DFT results

- Co2FeNi3 (P4/mmm): PBEsol+DMFT maximum PM-phase persistent d-shell moment 2.102 Bohr magnetons, maximum equal-time d-shell moment 2.531 Bohr magnetons
- MnAu₅Al (P4/mmm, no. 123): PBEsol+DMFT maximum PM-phase persistent d-shell moment 3.895 Bohr magnetons, maximum equal-time d-shell moment 3.964 Bohr magnetons
- TiMnTe4 (C2/m), at 2 GPa: PBEsol+DMFT maximum PM-phase persistent d-shell moment 3.316 Bohr magnetons, maximum equal-time d-shell moment 3.513 Bohr magnetons
- RuCuAl₃ (I4mm, no. 107): PBEsol+DMFT maximum PM-phase persistent d-shell moment 0.053 Bohr magnetons, maximum equal-time d-shell moment 1.367 Bohr magnetons, quasiparticle mass enhancement 1/Z 1.040
- AuCo₂InSn₄ (P3̄m1, no. 164): PBEsol+DMFT maximum PM-phase persistent d-shell moment 0.207 Bohr magnetons, maximum equal-time d-shell moment 1.367 Bohr magnetons, quasiparticle mass enhancement 1/Z 1.296
- Hf₆CoGa₂ (P6̄2m, no. 189), under 8 GPa: PBEsol+DMFT maximum PM-phase persistent d-shell moment 0.088 Bohr magnetons, maximum equal-time d-shell moment 1.422 Bohr magnetons, quasiparticle mass enhancement 1/Z 1.024
- Cr₃Ge (Fm3̄m, no. 225), (111) in-plane biaxial strain of +1%, no out-of-plane cell relaxation: PBEsol+DMFT maximum PM-phase persistent d-shell moment 0.698 Bohr magnetons, maximum equal-time d-shell moment 2.142 Bohr magnetons, quasiparticle mass enhancement 1/Z 1.673
- Sc₃TiSn₂N₂ (P3m1, no. 156): PBEsol+DMFT maximum PM-phase persistent d-shell moment 0.154 Bohr magnetons, maximum equal-time d-shell moment 1.574 Bohr magnetons, quasiparticle mass enhancement 1/Z 1.097
- CoPd₃Ni₄ (I4/mmm, no. 139): PBEsol+DMFT maximum PM-phase persistent d-shell moment 1.725 Bohr magnetons, maximum equal-time d-shell moment 1.924 Bohr magnetons
- Na₂PdSe₂ (Cmc2₁, no. 36): PBEsol+DMFT maximum PM-phase persistent d-shell moment 0.018 Bohr magnetons, maximum equal-time d-shell moment 0.768 Bohr magnetons
- CoRh₆Pt (P4/mmm, no. 123): PBEsol+DMFT maximum PM-phase persistent d-shell moment 1.032 Bohr magnetons, maximum equal-time d-shell moment 1.778 Bohr magnetons, quasiparticle mass enhancement 1/Z 1.546
- V₃Si₅C₈ (P3m1, no. 156): PBEsol+DMFT maximum PM-phase persistent d-shell moment 0.346 Bohr magnetons, maximum equal-time d-shell moment 1.715 Bohr magnetons, quasiparticle mass enhancement 1/Z 1.241
- LaScPd₂InGa (Cm, no. 8): PBEsol+DMFT maximum PM-phase persistent d-shell moment 0.010 Bohr magnetons, maximum equal-time d-shell moment 0.765 Bohr magnetons, quasiparticle mass enhancement 1/Z 1.005
- C₁₀H₂₂MnN₄O₁₆P₄ (P1̄, no. 2): PBEsol+DMFT maximum PM-phase persistent d-shell moment 4.865 Bohr magnetons, maximum equal-time d-shell moment 4.879 Bohr magnetons
- TiVPt₂Se₈ (P2/m, no. 10), constrained to the ZrVPt₂Se₈ lattice: PBEsol+DMFT maximum PM-phase persistent d-shell moment 1.358 Bohr magnetons, maximum equal-time d-shell moment 2.131 Bohr magnetons, quasiparticle mass enhancement 1/Z 2.323
- RhSeSO₈ (Cm, no. 8): PBEsol+DMFT maximum PM-phase persistent d-shell moment 0.845 Bohr magnetons, maximum equal-time d-shell moment 1.429 Bohr magnetons
- FeCoMn (Pnma, no. 62): PBEsol+DMFT maximum PM-phase persistent d-shell moment 0.391 Bohr magnetons, maximum equal-time d-shell moment 2.093 Bohr magnetons, quasiparticle mass enhancement 1/Z 1.537
- Co₃Si (P6₃/mmc, no. 194): PBEsol+DMFT maximum PM-phase persistent d-shell moment 0.271 Bohr magnetons, maximum equal-time d-shell moment 1.435 Bohr magnetons, quasiparticle mass enhancement 1/Z 1.529
- Ba₂CuO₃ (Immm, no. 71), (001) in-plane biaxial strain of +3.6%, no out-of-plane cell relaxation: PBEsol+DMFT maximum PM-phase persistent d-shell moment 0.041 Bohr magnetons, maximum equal-time d-shell moment 0.652 Bohr magnetons, quasiparticle mass enhancement 1/Z 1.120
- Rb2CoF4 (I4/mmm): PBEsol+DMFT maximum PM-phase persistent d-shell moment 2.931 Bohr magnetons, maximum equal-time d-shell moment 2.942 Bohr magnetons
- Co₅Ir (P4/mmm, no. 123), (001) biaxial strain, ε = -0.5%: PBEsol+DMFT maximum PM-phase persistent d-shell moment 0.821 Bohr magnetons, maximum equal-time d-shell moment 1.630 Bohr magnetons, quasiparticle mass enhancement 1/Z 2.093
- CaFe₂Si₂ (I4/mmm, no. 139), -1% uniaxial strain parallel to [001]: PBEsol+DMFT maximum PM-phase persistent d-shell moment 0.516 Bohr magnetons, maximum equal-time d-shell moment 1.752 Bohr magnetons, quasiparticle mass enhancement 1/Z 1.617
- Co₄Al₃Ge (Pmmm, no. 47), -3% uniaxial strain parallel to [001]: PBEsol+DMFT maximum PM-phase persistent d-shell moment 0.201 Bohr magnetons, maximum equal-time d-shell moment 1.338 Bohr magnetons, quasiparticle mass enhancement 1/Z 1.442
- dicobalt trisulfide (R3̄c, no. 167), constrained to the Mn₂S₃ lattice: PBEsol+DMFT maximum PM-phase persistent d-shell moment 0.063 Bohr magnetons, maximum equal-time d-shell moment 1.350 Bohr magnetons, quasiparticle mass enhancement 1/Z 1.248